Eu3InO [Pm-3m] by v2-sregTM -> magnetic moment 4.20 Bohr magnetons per atom
ordered Sr0.5Ca0.5Sc2O4 [F-43m, cubic], biaxially strained by +2.25% in the (110) plane by PET-OMat-S (machine-learned potential) (remark: without LO-TO splitting) -> highest-frequency Γ mode without LO–TO splitting 599 cm-1
indium tantalate [Cmmm, orthorhombic] by hybrid DFT (HSE06) -> maximum distance from In to its first-shell neighbors 2.235 Å
YPd2Al [P63/mmc] by hybrid DFT (HSE06) (remark: without LO-TO splitting) -> highest-frequency Γ mode without LO–TO splitting 281 cm-1
H1 K1 Na1 P1 [P3m1, trigonal] by MACE-MPA-0 (machine-learned potential) (remark: without LO-TO splitting) -> highest-frequency Γ mode without LO–TO splitting 1983 cm-1
ordered In0.6Ga0.4P0.6As0.4 [Imm2, orthorhombic], biaxially strained by -1% in the (001) plane by MACE-MPA-0+D3(BJ) (machine-learned potential) (remark: without LO-TO splitting) -> highest-frequency Γ mode without LO–TO splitting 348 cm-1
Al1 Bi1 F6 [R-3, rhombohedral], under an applied pressure of 8 GPa by PET-MAD-S 1.6 (machine-learned potential) -> lowest optical phonon frequency at Γ (imaginary shown as negative) 88.44 cm-1
Ag1 F1 O4 S1 Zn1 [C2/c, monoclinic] by DFT (PBEsol) -> average electron effective mass 0.44 mₑ
Bi1 Br3 Cl3 Li2 Rb1 [P1, triclinic], biaxially strained by -0.5% in the (100) plane by DFT (r2SCAN) -> unit-cell parameter a 6.816 Å, cell length b 6.774 Å, c-axis lattice parameter 8.887 Å, ρ 3.382 g/cm^3, mean nearest-neighbour distance 2.682 Å, distance from rubidium to the closest atom in its first coordination shell 3.245 Å
L12 NbRu3 [Pm-3m], -1% uniaxial strain along [001] by hybrid DFT (HSE06) -> calculated band-gap energy 0.00 eV; vs measured: unstrained NbRu3 (phase not stated): band gap 0 eV (a metal, no gap)
Al6 Hf2 Ru3 Ti1 [Imm2, orthorhombic] by DFT (r2SCAN) -> E_form -0.59 eV atom⁻¹
As1 Cd1 K4 P1 [R3m, rhombohedral] by DFT (PBEsol) -> directionally averaged hole effective mass (harmonic mean) 2.003 mₑ, Hill shear modulus 8.25 GPa, E_Hill 21.27 GPa, maximum zone-centre phonon frequency ω_max of the modelled cell 334.1 cm-1, mixing enthalpy with respect to R-3m K4CdAs2 and R-3m K4CdP2 0.942 meV per atom, Poisson's ratio (Voigt–Reuss–Hill average) 0.289
RhSi2 [Fm-3m] by DFT (r2SCAN) -> lowest optical phonon frequency at Γ (imaginary shown as negative) 277.8 cm-1
In5GaS8 [I-4], at 6 GPa by DFT (r2SCAN) -> volume per atom 20.0 Å³ per atom
Pb2GeSe2Te [P3m1] by DFT-LDA -> lowest optical phonon frequency at Γ (imaginary shown as negative) 47.91 cm-1
Pd1 V1 [P2/m, monoclinic] by SevenNet-l3i5 (machine-learned potential) -> Hill shear modulus 48.83 GPa, E_Hill 135.2 GPa, Poisson's ratio (Voigt–Reuss–Hill average) 0.384, polycrystalline longitudinal sound velocity 5.302 km/s, aggregate shear-wave velocity V_S 2.300 km/s, Debye temperature (elastic) 319.8 K
AgBa2Br5 [C2/c], on the lattice of AgPb2Br5 by DFT (r2SCAN) -> mean nearest-neighbour distance 2.939 Å, average nearest-neighbor distance at the 8-coordinate Ba site 3.235 Å
cesium nitrite [Imm2, orthorhombic] by SevenNet-0 (machine-learned potential) (remark: doubtful: the cell is unstable against strain in DFT) -> Hill shear modulus 4.39 GPa, E_Hill 11.99 GPa, Poisson's ratio (Voigt–Reuss–Hill average) 0.367, polycrystalline longitudinal sound velocity 2.706 km/s, aggregate shear-wave velocity V_S 1.242 km/s, Debye temperature (elastic) 140.4 K
Pb2 S4 Sn1 Zn1 [Pmm2, orthorhombic] by DFT (PBEsol) (remark: without LO-TO splitting) -> highest-frequency Γ mode without LO–TO splitting 248 cm-1
Y2SnAlC [P4/mmm] by PET-OMat-S (machine-learned potential) -> incompressibility 84 GPa
O4 Sn3 Zn1 [Amm2, orthorhombic] by hybrid DFT (HSE06) (remark: doubtful: it includes the strain energy of another functional's geometry) -> E_form -1.18 eV atom⁻¹
ordered Al2CS0.5Se0.5 [I-4, tetragonal] by HSE12s -> calculated minimum direct energy gap 2.277 eV, directionally averaged hole effective mass (harmonic mean) 0.455 mₑ
manganese metagermanate ilmenite by vdW-DF2 -> E_form -1.70 eV atom⁻¹
ordered In0.2Ga0.2Al0.6N [Imm2, orthorhombic] by DFT-LDA -> volume per atom 11.3 Å³ per atom
ordered Mg0.4Zn0.6Se [R3m, rhombohedral], lattice parameters set to Mg2Zn3S5 values by DFT (PBEsol) -> lowest optical phonon frequency at Γ (imaginary shown as negative) -26.35 cm-1, mean electronic dielectric constant ε_∞ 6.161, direction-averaged n(0) 2.482, signed birefringence (n_ε − n_ω) -0.037
Ag1 Mo2 Rh1 [Pmmm, orthorhombic] by DFT (r2SCAN) -> mean density of states in a window of roughly ±0.2 eV centred on E_F 0.766 states/eV per atom, Fermi velocity averaged over the Fermi surface 4.045 10⁵ m/s
Mo4 N3 [Cmmm, orthorhombic] by PET-OMAD-S (machine-learned potential) -> E_form -0.54 eV atom⁻¹
Br3 Cl1 Pb1 Sr1 [Pmm2, orthorhombic] by DFT (PBEsol) -> maximum zone-centre phonon frequency ω_max of the modelled cell 162.5 cm-1
iron [Fm-3m, cubic] by DFT (PBEsol) (remark: doubtful) -> incompressibility 321 GPa; vs measured: Fe (Im-3m): bulk modulus 168.3 GPa (isothermal)
ordered Mg0.5Zn0.5Se [R3m, rhombohedral], biaxially strained by -3.6% in the (0001) plane by DFT (r2SCAN) -> unit-cell parameter a 3.952 Å, c-axis lattice parameter 20.66 Å, ρ 4.414 g/cm^3, mean nearest-neighbour distance 2.453 Å, distance from magnesium to the closest atom in its first coordination shell 2.495 Å, maximum distance from Mg to its first-shell neighbors 2.567 Å
Ag3 Sc2 [I4/mmm, tetragonal] by DFT (r2SCAN) -> volume per atom 19.1 Å³ per atom
C4 Ta1 Ti2 V3 [C2, monoclinic] by DFT (PBEsol) (remark: doubtful: it relaxed to a cell whose proportions differ from the given one's by over 8%) -> E_form -0.70 eV atom⁻¹